Calculated properties

r2SCAN+rVV10 predicts that Sr$_{2}$Au$_{2}$SbAs (Pmmn, no. 59) has a mean atomic volume of 26.0 Å³/atom. r2SCAN+U+rVV10 gives Ni2SnRuO6 (R3) a density of 6.79 g/cm³ and a signed distance to the hull of all other phases (positive above) of 94 meV per atom. r2SCAN gives Rh$_{5}$AuC$_{4}$ (P2$_{1}$/c, no. 14) (remark: the magnetic order is undecided) a magnetization M of 0.03 μ_B/atom. HSE06 gives NaMn$_{6}$O$_{8}$(PO$_{4}$) (I4$_{1}$/acd, no. 142) a mean atomic volume of 10.4 Å³/atom. r2SCAN predicts that SrCaGe$_{2}$O$_{6}$ (Pmn2$_{1}$, no. 31) has a formation energy per atom of -2.44 eV atom⁻¹. As measured, Fe2TiO5 (pseudobrookite, Cmcm) has a density of 4.36 g/cm³. r2SCAN+U gives Fe$_{2}$TiO$_{5}$ (C2/m, no. 12) a density of 3.96 g/cm³ and a signed distance to the hull of all other phases (positive above) of 66 meV per atom. r2SCAN gives HfFeP (Pnma, no. 62) (spin-restricted) a calculated energy band gap of 0.00 eV. r2SCAN gives Fe$_{3}$B$_{2}$ (P4/mbm, no. 127) a K$_{0}$ of 234 GPa. r2SCAN+U+rVV10 gives Cu$_{3}$Re$_{2}$O$_{10}$ (P-1, no. 2) a resultant moment per magnetic site with spin orientations relaxed of 0.00 Bohr magnetons. r2SCAN+rVV10 gives Li$_{5}$AsO (Ama2, no. 40) a K$_{0}$ of 43 GPa. PBEsol+DMFT at 600 K with a fixed double counting predicts that Tm5ZrMnCo9Si2 (P3m1) (remark: 4f levels left out) has a relative DMFT spectral weight of the magnetic ions at the poorer gap edge (taken as 0 for no gap or a gap set by a wide band) of 0.00 %. a learned potential, on a structure that the potential relaxed and DFT didn't predicts that V$_{3}$Rh$_{2}$ (I4/mmm, no. 139) has a mean atomic volume of the structure optimised with a machine-learned potential and not with DFT of 13.59 Å³/atom, a MLFF formation energy E$_{form}$ of the MLFF-optimised structure without DFT re-optimisation of -0.320 eV atom⁻¹ and a machine-learned force field energy above the hull of competing phases (MLFF-optimised geometry, not optimised by DFT) of 82 meV per atom.